Computed values

According to PBEsol, Mg4GeTe3S2 (Cm) (constrained to the Mg4GeSe3S2 lattice) (remark: doubtful) has a static dielectric constant of 47.2. At the r²SCAN level, K3Ag3BiP (R3m) shows a static dielectric constant of 12.4. According to r2SCAN+D3(BJ), Ba2OsO6 (P-3m1) has a static dielectric constant of 21.2. According to PBEsol, MgAg2SiS4 (I-42m) has a static dielectric constant of 8.5. According to PBEsol, GeHfO4 (Cmmm) has a static dielectric constant of 20.4. According to r²SCAN, MgCd2S3 (P-3m1) (+1.5% biaxial strain parallel to (0001)) has a static dielectric constant of 26.0. At the GAM level, CdHfN2 (R-3m) shows a static dielectric constant of 219.6. At the r2SCAN+D3(BJ) level, K2LaYO4 (P2/m) (+2.25% shear deformation between [010] and [001]) shows a static dielectric constant of 15.5.